DFT results

Heusler Ni2MnSn; revTPSS; net magnetic moment: 1.03 μB/atom; vs measured: saturation moment per atom 1.02 μB